compound & space group & method & length of lattice vector a [Å] & cell length c [Å] & mass per unit volume [g/cm^3] & nearest-neighbor distance averaged over all atoms [Å] & d_min(W–first shell) [Å] & longest W–X distance (X = first-shell neighbor) [Å] & experimental value \\
\hline
scheelite SrWO4 & I4_1/a, #88 & DFT-PBEsol & 5.419 & 11.84 & 6.408 & 1.924 & 1.798 & 1.798 & a = 5.419, c = 11.955 Å (scheelite, 303 K, X-ray powder diffraction), density = 6.354 g/cm³ (scheelite) \\